Simulation summary

We ran r²SCAN+DMFT at 600 K with a fixed double counting on Al2 Fe3 Si1 (space group P-3m1) (double counting: fixed, bands: r2scan, kelvin: 600) and found that its relative DMFT spectral weight of the magnetic ions at the poorer gap edge (taken as 0 for no gap or a gap set by a wide band) is 0.00 %.
We ran PBEsol+DMFT at 600 K with a fixed double counting, paramagnetic on Ag1 S18 V9 Y2 (space group C2/m) (double counting: fixed, bands: pbesol, kelvin: 600) and found that its paramagnetic DMFT band gap is 0.0 eV, its DMFT mass enhancement is 3.02, its γ_DMFT per f.u. is 307.2 mJ/(mol K²), its DMFT long-time local moment along one axis in the paramagnetic state, maximum over sites is 1.95 μ_B and its largest DMFT instantaneous on-site magnetic moment (z component) is 2.41 μ_B.
When ordered Zr0.5Ti0.5O (space group P-6) is calculated with r²SCAN, the formation energy is -2.81 eV atom⁻¹.
When As3 Ga1 Ni3 (space group P3m1) is calculated with r²SCAN+rVV10, the density is 7.45 g/cm³, the decomposition energy ΔEd (compound minus competing phases) is 67 meV atom⁻¹, the E_coh per atom is 4.14 eV atom⁻¹ and the electronic density of states at the Fermi level N(EF) is 0.47 per eV per atom.
When In2 N4 Sr1 Zr1 (space group R3m) is calculated with r²SCAN, the magnetic moment is 0.00 μ_B/atom.
When Nb1 Sn2 Ti1 (space group C2) is calculated with r²SCAN, the volume is 20.3 Å³/atom.
We ran r²SCAN on N5 Pr1 W1 Zn3 (space group Pna21) and found that its density is 7.17 g/cm³ and its decomposition energy ΔEd (compound minus competing phases) is 72 meV atom⁻¹.
When Ge3 La1 Sc2 (space group P-1) is calculated with r²SCAN, the formation energy is -0.85 eV atom⁻¹.
When B3 O6 Sb1 (space group C2) is calculated with HSE06, the calculated energy band gap is 5.25 eV.
When Br2 Cs1 Mn2 Sb1 (space group P222) is calculated with r²SCAN+rVV10, the volume is 30.8 Å³/atom.
We ran HSE06 on Cs2SbH (space group I4mm) and found that its calculated energy band gap is 1.72 eV.
We ran r²SCAN on zinc metagermanate ilmenite and found that its density is 6.26 g/cm³ and its E_coh per atom is 4.53 eV atom⁻¹.
When a (100) slab of Ba4 Bi2 Te1 (space group I-42d) is calculated with r²SCAN (remark: may be polar), the γ_surf is 0.59 J/m².
We ran r²SCAN on a (116) slab of B2 Mn2 Y1 (space group I4/mmm) and found that its vacuum work function is 3.48 eV.
When Cu1 Pd5 V2 (space group Cmmm) is calculated with r²SCAN, the magnetic moment is 0.03 μ_B/atom.
When Bi1 Mg1 Ni2 (space group P-3) is calculated with r²SCAN+rVV10, the formation energy is -0.06 eV atom⁻¹.
When Al1 Hf2 Ir1 Li2 Pt1 Sn1 (space group R3m) (temperature: 300, doping: 20) is calculated with r²SCAN, the complexity factor (n-type, 10²⁰ carriers/cm³, 300 K) is 4.2, the n-type PF_best/PF_worst at 300 K and the optimal doping for the best axis is 2.9, the complexity factor (p-type, 10²⁰ carriers/cm³, 300 K) is 9.1 and the p-type power factor anisotropy at 300 K (best-axis peak over worst-axis value at the same doping) is 1.2.
We ran r²SCAN on a (121) slab of Cr4 N4 Sr1 (space group I4/m) and found that its γ_surf is 1.40 J/m².
We ran r²SCAN on ZnTi2Te4 (space group Cm) (remark: the magnetic order is undecided) and found that its largest atomic magnetic moment is 0.96 μ_B, its μ_0M_s is 0.12 T, its magnitude of the spin polarization at the Fermi level is 79 % and its energetic preference for ferromagnetism over the lowest-lying alternative ordering is 0.0 meV per magnetic atom.
We ran r²SCAN+U on MnFeSc2O6 (space group Ibca) and found that its magnetic moment is 0.00 μ_B/atom.
We ran r²SCAN on Ge1 Pd1 Sc1 (space group P-62m) and found that its volume is 17.1 Å³/atom.
When PdGeTeO6 (space group P312) is calculated with r²SCAN, the bulk modulus B0 is 152 GPa.
We ran r²SCAN on Au4 Ni1 S3 (space group C2/m) and found that its magnetic moment is 0.00 μ_B/atom.
We ran r²SCAN+U on MgCoFe2Mo2O8 (space group C2/m) and found that its magnetic moment is 0.07 μ_B/atom.
We ran r²SCAN on Ir2 O6 Ti1 (space group Pmn21) and found that its volume is 10.6 Å³/atom.
When ordered U2Co2Ga0.5Al0.5 (space group P4/m) is calculated with r²SCAN, the magnetic moment is 0.62 μ_B/atom.
When Ca3Cr2O7 (space group Cmc21) (bands: r2scan, kelvin: 600) is calculated with r²SCAN+DMFT on the frontier bands at 600 K, the instantaneous local magnetic moment along one axis from DMFT on the frontier bands is 1.98 μ_B.
When PtGe2 (platinum digermanide) (space group Fm-3m) (treated as non-magnetic) is calculated with r²SCAN, the density is 10.38 g/cm³, the E_coh per atom is 4.75 eV atom⁻¹ and the electronic density of states at the Fermi level N(EF) is 0.368 per eV per atom.
We ran r²SCAN+DMFT at 600 K on VO (vanadium monoxide) (space group Cmcm) and found that its relative DMFT spectral weight of the magnetic ions at the poorer gap edge (taken as 0 for no gap or a gap set by a wide band) is 92 %.
When Ba1 F8 O2 V2 (space group P622) is calculated with HSE06, the formation energy is -3.15 eV atom⁻¹.
When Al2 Mn1 Ni1 Rh1 (space group I4mm) is calculated with r²SCAN, the bulk modulus B0 is 151 GPa.
We ran r²SCAN+U on Cu2MnTiO6 (space group P1) and found that its volume is 10.0 Å³/atom.